When RbCd2Cl5 [Cmcm] is calculated with r²SCAN+rVV10, the energy separation ΔE to the next valence band is 0.24 eV.

We ran r²SCAN+rVV10 on ordered BaSe0.2S0.8 [Immm] and found that its energy separation ΔE to the next valence band is 0.00 eV.

We ran r²SCAN+rVV10 on Rb3La3CeS8 [R-3m] and found that its energy separation ΔE to the next valence band is 0.00 eV.

When KAg2BiCl6 [R3] is calculated with r²SCAN+rVV10, the energy separation ΔE to the next valence band is 0.00 eV.

When Mg2SnNb2O8 [C2/c] is calculated with r²SCAN, the energy separation ΔE to the next valence band is 0.11 eV.

When NaBaB9O15 [R3c] is calculated with r²SCAN, the energy separation ΔE to the next valence band is 0.00 eV.

We ran r²SCAN+rVV10 on FrPbAs [R3m] and found that its energy separation ΔE to the next valence band is 0.71 eV.

When RbHoSnI6 [P312] is calculated with r²SCAN+rVV10, the energy separation ΔE to the next valence band is 0.66 eV.